compound, case, functional, lowest Hirshfeld spin population among terminal Cl ligands on the Hf center, highest Hirshfeld spin population on one terminal chlorine atom bound to the central hafnium
gaseous Hf(SiCl3)Cl3⁻, "doublet, anion of: trichloro(trichlorosilyl)hafnium", ωB97X-D3(BJ), 0.03, 0.04